Calculated properties

When the band of the Si-O stretch of OH bonded to Si (the higher in wavenumber of 2 such; 2 modes per cell) at the reacting site after the step O-H* + SiMe3(NC4H8) → O-SiMe2(NC4H8)* + CH4 on amorphous SiO2 surface model (OH coverage = 4.1 nm⁻²) (1.5 nm² per periodic cell) is calculated with r2SCAN+rVV10 (remark: such values missed their lab check in r2SCAN+rVV10; one small patch, and a learned potential made the glass; the product may have lower forms), the harmonic band position averaged over modes with intensities as weights is 1000 cm⁻¹ and the harmonic freq. (deuterated, H → D) is 1009 cm⁻¹.